## beta-Fe2O(PO4) in I41/amd
r2SCAN results
formation energy: -2.0 eV per atom